| compound | system | method | remark | absolute value of C_Q(¹¹⁵In), averaged over the 9 sites with 5-fold oxygen coordination [MHz] |
|---|---|---|---|---|
| a-InGaZnO (In:Ga:Zn = 3:2:1) | metal with a share of the trapped electrons at an O vacancy (charge 0) | HSE06 on r2SCAN geometries | such values missed their lab check, which had only other elements; a learned potential made the glass; some sites may ionize in a larger cell; some sites aren't minima in HSE06; some sites include a lasting rearrangement of the glass | 202 |